Computed values

At the OFR2 level, Ni4AuSn3 [P4/mmm] (remark: doubtful: it includes the strain energy of another functional's geometry) shows a formation enthalpy of 0.0 eV/atom.

At the HISS level, Co2NbSi2 [Fmmm] shows a density of states within about 0.4 eV of the Fermi energy of 0.287 states/eV per atom and a Γ-point frequency of the computational cell's topmost phonon branch of 572.8 cm⁻¹.